Computed values

1. the third transition state in the aqueous oxidation of the Si-Si bond of Si(SiH3)3-SiH3 (a cluster model of silicon) by H2O2 with HF, 3 further explicit waters, etchant at 1 mol/L, its parts already together, multistep oxidation; at this point: Si-O forms, O-O breaks and H transfer: B3LYP-D4/C-PCM Si-Si distance (bond to the leaving group) 3.412 Å, magnitude of the imaginary frequency 507 cm-1, Si-O distance (forming bond) 2.692 Å, angle between the forming bond and the bond to the leaving group 76 degrees
2. InGaZnO<sub>4</sub> [P2/m], Sn atom occupying a Ga lattice site paired with an In monovacancy (SnGa–VIn), with an ordered cation distribution, In sublattice site surrounded by 6 O at 2.19 Å on average, net spin moment 2 μB when the charge is 0 and 1 μB when it is -1: DFT-r2SCAN (remark: one charge is never the lowest (negative U); the same atoms are lower as another defect; from an extrapolated curve; such values missed their lab check) relaxation energy (charge 0, from the geometry of charge -1) 0.35 eV, Huang Rhys factor (charge 0, from the geometry of charge -1) 7.8
3. O at an interstitial site in amorphous In-Ga oxide (In:Ga = 1:2 at. ratio): DFT-HSE06 (remark: a learned potential made the glass; not checked against measurements; it may sooner change its charge at most sites; a lower hop is often missed) standard deviation over sites of the lowest single-hop barrier (charge 0, the O-O bond passes to another pair of O) 0.20 eV
4. C-type Y<sub>2</sub>O<sub>3</sub>, N atom occupying an O lattice site paired with a N atom occupying an O lattice site (NO–NO), ground-state structure at each charge state q: DD-r2SCAN (remark: depends on the cell's size; not checked against measurements) relaxation volume (charge +4, Fermi level at the valence band top) 14.6 Å³, relaxation volume (charge +4, Fermi level at the conduction band bottom) 33.3 Å³, slope of the formation energy with tensile biaxial strain in the (001) plane (charge +4, Fermi level at the valence band top, minimum over orientations) -202 meV/%, slope of the formation energy with tensile biaxial strain in the (001) plane (charge +4, Fermi level at the valence band top, maximum over orientations) -102 meV/%, slope of the formation energy with tensile strain under uniaxial stress along [110] (charge +4, Fermi level at the valence band top, minimum over orientations) -120 meV/%, slope of the formation energy with tensile strain under uniaxial stress along [110] (charge +4, Fermi level at the valence band top, maximum over orientations) 4 meV/%
5. bare, unpassivated (0001) surface of the α polymorph of Al<sub>2</sub>O<sub>3</sub>, Cl atom (bonded to Al of the surface) of the adsorbed product of the step SiCl3* → SiCl2* + Cl* (earlier: Si2Cl6 dissociates at its bond to SiCl3; SiCl3 = trichlorosilyl), coverage 0.73 × 10¹⁴ cm⁻²: PBEsol ΔSCF on r2SCAN+rVV10 geometries (remark: its lab check passed, but had no case like this; the product may have lower forms) core-level Cl 2p3/2 binding energy (from the vacuum level of the adsorbate-free surface, calibrated to one measured line) 203.70 eV
6. rutile TiO<sub>2</sub>, Rh atom occupying a Ti lattice site (RhTi), charge +2, spin 3/2, about C2 symmetry, nucleus: Ti with 6 O at 1.80 to 2.19 Å, 3.07 Å from the atom with the most spin, mean of 2 alike: DFT-HSE06 (remark: hardly checked against measurements for such a metal; the ground state is unsure) isotropic ⁴⁷Ti hyperfine coupling a -2.15 MHz, axial ⁴⁷Ti hyperfine coupling b (A∥ = a + 2b) -0.58 MHz
7. Ti(CH3)Cl3 adsorbed on Si-terminated C54-TiSi2(111) precovered with 5.9 I per nm², 1.36 nm² cell: rev-vdW-DF2 (remark: this method missed its lab check on clean surfaces; an adsorbed state may be short-lived; the layer has a lower arrangement that the search missed) adsorption energy (negative if bound) -0.47 eV
8. Hf(CH<sub>3</sub>)/HfSi(210) (Si termination, lattice parameters b < c < a): rev-vdW-DF2 (remark: this method missed its lab check) formation energy (against Hf(s), CH4(g) and H2(g)) 0.90 eV